Simulation summary

compound & space group & system & theory & most positive stable charge state [e] \\
\hline
InAl3As4 & P-43m & P on Al's site, an ordered alloy & DD-RSH-CAM & 2 \\